First-principles data

Calculations on magnesium dioxide (Pa3̄) with r2SCAN, harmonic yield a lowest Γ-point optical phonon frequency (r2SCAN, negative if imaginary) of 227 cm⁻¹, a r2SCAN frequency of the highest-lying Γ phonon before the LO-TO correction of 909 cm⁻¹, a r2SCAN frequency of the softest cell-doubling mode (imaginary shown as negative) of 163 cm⁻¹, a largest imaginary phonon frequency (r2SCAN, given as negative, 0 if none) of 0 cm⁻¹, a phonon cutoff frequency from r2SCAN of 909 cm⁻¹ and a phonon DOS centroid (r2SCAN) of 425 cm⁻¹.